crystal, space group, system, theory, result
Y2ReRu2, Immm, -, DFT-PBEsol, electronic density of states near the Fermi level (within about 0.2 eV) 0.668 states/eV per atom; Hill shear modulus 45.16 GPa; Hill-averaged Young's modulus 123.3 GPa; ν_H 0.365; v_L (polycrystal) 4.715 km s⁻¹; polycrystalline shear wave velocity 2.173 km s⁻¹
AgZnIn2, No. 166, "biaxial ε_∥ = -1.2%, (0001) plane", DFT-r2SCAN, electronic density of states near the Fermi level (within about 0.2 eV) 0.306 states/eV per atom; Fermi velocity averaged over the Fermi surface 9.777 10⁵ m/s; E(ε) − E(0) 1.340 meV/atom; ⟨σ_∥⟩ (tension positive) -1.033 GPa